Calculated properties

Q: What does PET-OMat-S (machine-learned potential) give for BeZn2S2Se in P3m1?
A: The Voigt–Reuss–Hill shear modulus is 34.75 GPa, the Young's modulus (Voigt–Reuss–Hill average) is 89.23 GPa, the elastic stiffness coefficient c11 is 116.5 GPa, the elastic stiffness coefficient c12 is 44.44 GPa, the elastic stiffness coefficient c13 is 37.76 GPa and the elastic stiffness coefficient c33 is 147.7 GPa.

Q: What does PET-OMat-S (machine-learned potential) give for HfNiSi in F-43m (at 8 GPa) (remark: without LO-TO splitting)?
A: The highest phonon wavenumber at q = 0 (without LO–TO splitting) is 330 cm-1.

Task: estimate the LDA result for TiMoN in I-4m2 (remark: doubtful: it includes the strain energy of another functional's geometry).
Answer: E_form -1.24 eV atom⁻¹

Q: What does PBE give for CuAl in P4/mmm?
A: The E_form is -0.15 eV atom⁻¹.
Experimentally, CuAl (C2/m) has a formation enthalpy of -9.8 kcal/mol (298 K).